formula	symmetry	system	theory	remark	result
pseudomorphic Cu on clean TaC(100)	-	3 monolayers	r2SCAN+rVV10	-	electron work function 4.31 eV; shortest distance between the first layer and substrate C atoms 1.93 Å; average Bader charge of the first-layer atoms 0.05 e; magnitude of the Hirshfeld spin moment per top-layer atom 0.00 Bohr magnetons; d-band center of the top layer relative to the Fermi level -2.28 eV
reaction Nb(SiH₃)F₄(g) → Nb(SiH₃)F₃(g) + F(g)	-	-	B2GP-PLYP-D3(BJ)//ωB97X-D3(BJ)	not checked against measurements	bond dissociation energy D_0 5.26 eV
reaction HBr* → Br* + H* on Si-terminated C54-TiSi2(111) precovered with 8.8 Br per nm²	-	1.36 nm² cell	RPBE//rev-vdW-DF2	the surface itself rearranges; the layer has a lower arrangement that the search missed; the layer rearranges into a higher form than its reference, and a lower one may exist; the search may have missed a lower arrangement of the layer; may include a further rebuilding of the surface; the layer is metastable	reverse barrier referenced to the products adsorbed separately 1.50 eV
gas-phase reaction e + SiH₃F → SiH₃ + F⁺ + 2e	-	-	CCSD(T)//ωB97X-D3(BJ)	not checked against measurements	minimum energy thermochemically required for the reaction at 0 K 23.77 eV
gas-phase DEA pathway from Ge(SH)₂ to the fragment anion SH⁻ and its neutral counterpart Ge(SH)	-	-	B2GP-PLYP-D3(BJ)//ωB97X-D3(BJ)	not checked against measurements	minimum energy thermochemically required for the reaction at 0 K 1.09 eV
non-crystalline Si₃N₄ with 4.3 surface NH₂ and 4.3 surface NH per square nanometer	-	reaction Ru(tmm)(CO)3 → Ru(tmm)(CO)2* + CO (Ru(tmm)(CO)3 = tricarbonyl(trimethylenemethane)ruthenium) at a full inhibitor layer of butylamine (bound by BuNH2 → C4H11N*; 1.7 per nm²), less one molecule per cell,, 1.16 nm² cell	r2SCAN+rVV10	an unconfirmed saddle; one patch of a glass that a learned potential made; other bonds change too; the slab has a lower form	reacting Ru-N distance at the transition state 2.79 Å; reacting Ru-C distance at the transition state 2.60 Å
reaction NbCp(CO)4* → NbCp(CO)3* + CO* on Si-terminated NbSi2(10-12)	-	-	harmonic transition-state theory on optB88-vdW//rev-vdW-DF2	the same calculation in rev-vdW-DF2 missed its lab check on barriers	log10 of the forward rate coefficient in s⁻¹ at 200 °C 9.7; log10 of the forward rate coefficient in s⁻¹ at 300 °C 10.3; log10 of the forward rate coefficient in s⁻¹ at 400 °C 10.7; log10 of the reaction probability per incident gas molecule at 300 °C 0.0
cubic RuAl (ruthenium aluminide)	#221	Sn_Ru center, rich limits set by the pure elements or spontaneous vacancies, ignoring other compounds	RPBE on r2SCAN geometries	not checked against measurements; may not be converged with the cell's size	heat of solution of bulk tin at the Ru-rich limit 1.24 eV; heat of solution of bulk tin at the Al-rich limit -0.02 eV